Calculated properties

La₂Sm₃Th₃O₁₂ (R3m)
functional: r2SCAN0
density: 8.20 g/cm³
energy above competing phases: 49 meV/atom

NaTlBr4 (P212121)
functional: r2SCAN+rVV10
density: 4.80 g/cm³
cohesive energy: 2.54 eV/atom

vanadium diselenide (Pa3̄)
functional: r2SCAN+D4
density: 5.75 g/cm³
energy above competing phases: 33 meV/atom

chalcopyrite CuAlSe2 (I-42d)
functional: r2SCAN+rVV10
density: 4.83 g/cm³
energy above competing phases: -35 meV/atom
cohesive energy: 4.06 eV/atom
measured: density = 4.7 g/cm³ (chalcopyrite)

Cr3SiP2 (Pnma), no spin
functional: r2SCAN meta-GGA
density: 5.60 g/cm³
cohesive energy: 3.93 eV/atom
states at Fermi level: 0.786 per eV per atom

PtGeF₆ (Fm3̄m)
functional: r2SCAN meta-GGA
density: 4.94 g/cm³
energy above competing phases: 112 meV/atom
cohesive energy: 3.77 eV/atom

MnBe₃ (R3̄m)
functional: r2SCAN meta-GGA
density: 3.67 g/cm³
energy above competing phases: 30 meV/atom
cohesive energy: 3.81 eV/atom
states at Fermi level: 0.18 per eV per atom

calcium magnesium oxide (P4/n)
functional: r2SCAN meta-GGA
density: 3.33 g/cm³
energy above competing phases: 117 meV/atom
cohesive energy: 5.35 eV/atom

NaAuHfO3 (C2/c)
functional: r2SCAN meta-GGA
density: 8.55 g/cm³
energy above competing phases: 81 meV/atom
cohesive energy: 5.57 eV/atom

HgGeBr3 (P-1), no spin
functional: r2SCAN+rVV10
density: 5.51 g/cm³
cohesive energy: 2.37 eV/atom

TiNb2O4 (Pm)
functional: r2SCAN+U
density: 5.92 g/cm³
energy above competing phases: 87 meV/atom
states at Fermi level: 0.15 per eV per atom

RuIrTaSe₆ (Pnma)
functional: r2SCAN+rVV10
density: 8.14 g/cm³
energy above competing phases: 48 meV/atom
cohesive energy: 4.95 eV/atom

Li₂TaO₃ (P2₁/m)
functional: r2SCAN meta-GGA
density: 7.06 g/cm³
energy above competing phases: 111 meV/atom
cohesive energy: 5.83 eV/atom

Ba₂Ti₅O₉ (Pmm2)
functional: r2SCAN+U
density: 5.49 g/cm³
energy above competing phases: 40 meV/atom

Sc2Nb3VN6 (P63/mcm)
functional: DFT (PBEsol)
density: 6.78 g/cm³
states at Fermi level: 0.15 per eV per atom

Sc2Te3 (C2/m)
functional: r2SCAN+rVV10
density: 5.29 g/cm³
cohesive energy: 4.63 eV/atom
measured: Sc2Te3 (phase not stated): density = 5.29 g/cm³, cohesive energy = 4.38 eV per atom (heats of formation)

WFe₂CoP₂ (Pmn2₁)
functional: r2SCAN meta-GGA
density: 9.89 g/cm³
energy above competing phases: 30 meV/atom
cohesive energy: 5.14 eV/atom
states at Fermi level: 0.38 per eV per atom

Na3PbTe (R-3m)
functional: r2SCAN+rVV10
density: 4.28 g/cm³
energy above competing phases: 51 meV/atom
cohesive energy: 2.51 eV/atom
states at Fermi level: 0.05 per eV per atom

CoGaO₃ (C2/m), no spin
functional: r2SCAN+U
density: 6.02 g/cm³

Nb₄Ge₃ (Pbam)
functional: r2SCAN meta-GGA
density: 8.41 g/cm³
energy above competing phases: 21 meV/atom
cohesive energy: 5.83 eV/atom
states at Fermi level: 0.38 per eV per atom

CaBe3O4 (P-62c)
functional: r2SCAN meta-GGA
density: 2.79 g/cm³
energy above competing phases: 77 meV/atom
cohesive energy: 6.05 eV/atom

CaPdN (P42/mmc)
functional: r2SCAN meta-GGA
density: 5.34 g/cm³
cohesive energy: 4.28 eV/atom
states at Fermi level: 0.41 per eV per atom

PdIn₂Se₄ (P1̄)
functional: r2SCAN+rVV10
density: 6.60 g/cm³
energy above competing phases: 94 meV/atom
cohesive energy: 3.43 eV/atom
states at Fermi level: 0.21 per eV per atom

MnRu₂O₆ (P4₂/mnm)
functional: r2SCAN meta-GGA
density: 6.43 g/cm³
energy above competing phases: 8 meV/atom
cohesive energy: 5.11 eV/atom

CaSn₃ (Pm3̄m)
functional: DFT (PBEsol)
density: 6.38 g/cm³
energy above competing phases: -47 meV/atom
states at Fermi level: 0.25 per eV per atom
measured: density = 5.989 g/cm³ (298 K)

SmBe₂ScS₅ (P4̄m2)
functional: r2SCAN+rVV10
density: 3.75 g/cm³
energy above competing phases: 314 meV/atom
states at Fermi level: 0.16 per eV per atom

beryllium molybdate (P1̄)
functional: r2SCAN+rVV10
density: 3.61 g/cm³
energy above competing phases: 35 meV/atom
cohesive energy: 5.91 eV/atom

CoWO₃(SeO₄) (P1̄)
functional: r2SCAN+U+rVV10
density: 5.05 g/cm³
energy above competing phases: 105 meV/atom

Mo₃C₂ (Pmn2₁), no spin
functional: r2SCAN meta-GGA
density: 8.88 g/cm³
cohesive energy: 6.46 eV/atom
states at Fermi level: 0.554 per eV per atom

LiZn₂ScS₄ (R3̄m)
functional: r2SCAN meta-GGA
density: 3.40 g/cm³
energy above competing phases: 53 meV/atom
cohesive energy: 4.00 eV/atom

ZnB₄Sb₃ (P1̄)
functional: r2SCAN+rVV10
density: 5.48 g/cm³
energy above competing phases: 47 meV/atom
cohesive energy: 4.38 eV/atom
states at Fermi level: 0.09 per eV per atom

ScZr₃N₅ (C2/m)
functional: r2SCAN+rVV10
density: 5.98 g/cm³
energy above competing phases: 23 meV/atom
cohesive energy: 7.07 eV/atom